formula, space group, case, theory, computed bandgap energy [eV], experiment
CSi11, C2, -, HSE06@PBE, 0.93, -
hafnon (hafnium silicate), -, "(110)-oriented surface, film thickness 9.3 Å", r²SCAN+D3(BJ)-ATM, 5.08, bulk HfSiO4 (amorphous): band gap = 6.0 eV